Computed values

Formula & Symmetry & System & Theory & Remark & Result & expt. \\
\hline
Cu$_{2}$AuAgSr$_{2}$Si$_{4}$ & No. 21 & - & r2SCAN & without LO-TO splitting & highest-frequency Γ mode without LO–TO splitting 370 cm^-1 & - \\
VReS₃Te & P3m1, No. 156 & - & HSE06+D3(BJ) & - & theoretical band gap 0.00 eV & - \\
InNaRb$_{2}$Cl$_{6}$ & No. 225 & - & evGW0@r2SCAN & - & threshold energy for strong absorption (10 per micrometer) 7.462 eV; reflectance at 589 nm 5.169 %; real refractive index (589 nm) 1.589; extinction coefficient k at 589 nm 0.000; real refractive index (193 nm) 1.766; extinction coefficient k at 193 nm 0.000 & - \\
Ni$_{2}$Co$_{2}$GeSi & No. 99 & - & r2SCAN & - & net magnetic moment μ 0.29 μB per atom & - \\
HgMg$_{6}$S$_{6}$Se & No. 160 & - & LDA & - & theoretical band gap 1.13 eV & - \\
Sr$_{3}$Ba$_{3}$As$_{2}$PBr$_{3}$ & No. 8 & - & GAM & doubtful & hole eff. mass (directional harmonic avg.) 2.250 mₑ & - \\
HgCd$_{2}$MgSe$_{4}$ & No. 156 & - & HSE06 & - & theoretical min. direct gap 1.183 eV & - \\
2H-tin disulfide & - & +0.8% (10$\bar{1}$0) biaxial strain & LDA & - & E$_{strain}$ 0.587 meV per atom; average in-plane normal stress (+ tensile, − compressive) 0.672 GPa & - \\
LaCuTe & P-6m2 & - & r2SCAN & doubtful & mean Fermi speed 3.560 10⁵ m/s & - \\
VH & Cccm & - & HSE06 & - & density of electronic states g(E) within roughly 0.2 eV on either side of the Fermi level 0.205 states/eV per atom; mean Fermi speed 6.078 10⁵ m/s & - \\
HgZn$_{4}$SeTe$_{4}$ & No. 82 & - & PBEsol+D3(BJ) & - & hole eff. mass (directional harmonic avg.) 0.136 mₑ & - \\
SnAlMg$_{6}$ & No. 38 & - & r2SCAN & - & e-ph coupling constant 0.408; mean free path of electrons at 300 K 11.75 nm & - \\
NbS2Cl2 & C2/m & - & HSE06+D3(BJ) & - & formation energy per atom -1.25 eV atom⁻¹ & - \\
CdGa2S4 & P-42m & - & PBEsol & - & lowest optical phonon frequency at Γ (imaginary shown as negative) 70.55 cm^-1; average ε$_{∞}$ 6.114; long-wavelength index of refraction (isotropic average) 2.473; refractive index difference n$_{e}$ − n$_{o}$ -0.045 & CdGa2S4 (I-4): electronic permittivity 6.2 (along c, 300 K), refractive index 2.3 (single crystal, at 500 nm, in the basal plane) \\
inverse Heusler CoMn$_{2}$Si & - & - & PBEsol & - & formation energy per atom -0.42 eV atom⁻¹ & - \\
BaSrS2O8 & R-3 & - & r2SCAN & - & lowest optical phonon frequency at Γ (imaginary shown as negative) 70.88 cm^-1; average ε$_{∞}$ 2.585; long-wavelength index of refraction (isotropic average) 1.608; refractive index difference n$_{e}$ − n$_{o}$ -0.021 & - \\
Zr$_{2}$Hf$_{2}$Sc & No. 12 & - & HSE06 & - & theoretical band gap 0.00 eV & - \\
PtSrO$_{3}$ & No. 186 & - & PBEsol & - & static relative permittivity 13.8 & - \\
YTlGeI6 & P312 & - & r2SCAN+SOC & - & formation energy per atom -1.12 eV atom⁻¹ & - \\
Ba2Sr3Pd & Immm & -2.4% biaxial strain in the (001) plane, other dimensions held & HSE06 & - & density of electronic states g(E) within roughly 0.2 eV on either side of the Fermi level 0.748 states/eV per atom; E$_{strain}$ 6.839 meV per atom; average in-plane normal stress (+ tensile, − compressive) -0.923 GPa & - \\
AgYSe$_{2}$ & No. 164 & - & HSE06 & - & theoretical min. direct gap 2.186 eV & - \\
In$_{5}$N$_{3}$P$_{2}$ & No. 160 & - & TM & - & density of electronic states g(E) within roughly 0.2 eV on either side of the Fermi level 0.071 states/eV per atom & - \\
PtCaN & No. 131 & +1.5% (110) biaxial strain & PET-MAD-S 1.6 (machine-learned potential) & - & E$_{strain}$ 2.359 meV per atom; average in-plane normal stress (+ tensile, − compressive) 1.406 GPa & - \\
ordered Al$_{0.5}$In$_{0.25}$Ga$_{0.25}$As$_{0.25}$Sb$_{0.75}$ & Amm2 & - & LDA & - & Debye characteristic temperature from elastic data 264.3 K & - \\